DFT results

Within DFT (LDA), the Fe-Co-Ni compound Fe3Co4Ni5 [#123] is found to have a magnetization M of 1.4 μB per atom.